Simulation summary

At the r2SCAN level, AuAlBi (P4/nmm) shows a wavelength of the reflectance dip of 520 nm and a reflectance at the dip of 65 %.
According to r2SCAN, tetragonal MoRuZr₂ (P4/mmm) has a wavelength of the reflectance dip of 460 nm and a reflectance at the dip of 47 %.
At the r2SCAN level, Sc3Pt3Zn (Cmcm) shows a wavelength of the reflectance dip of 420 nm and a reflectance at the dip of 39 %.
According to r2SCAN, orthorhombic Al₄Au₄Pd₃ (Immm) has a wavelength of the reflectance dip of 610 nm and a reflectance at the dip of 54 %.